Computed values

Calculations on the initial uptake of bis(cyclopentadienyl)dihydridomolybdenum after the inhibitor aniline (100 Pa; a full layer wherever it stays) on bare Mo(110) versus amorphous SiO2 with 4.1 OH per nm² (precursor at 10 Pa) with transition-state theory on optB88-vdW//r2SCAN+rVV10 (no better than guessing on published processes) (remark: r2SCAN+rVV10 missed its lab check on sticking probabilities; first steps on ideal surfaces, not a film's selectivity; one patch of a glass that a learned potential made; the limits are for a further step that takes 1 s or no time; the slab has a lower form; this approach missed its lab check on selectivity; uptake on Mo(110) is rough; uptake on SiO2 may be too high) yield a lower bound on the base-10 logarithm of the uptake rate on Mo(110) relative to SiO2 at 150 °C of -21.1, a lower bound on the base-10 logarithm of the uptake rate on Mo(110) relative to SiO2 at 250 °C of -16.9, an upper bound for the uptake rate on Mo(110) relative to that on SiO2, as log10, at 150 °C of -18.2 and an upper bound for the uptake rate on Mo(110) relative to that on SiO2, as log10, at 250 °C of -14.9.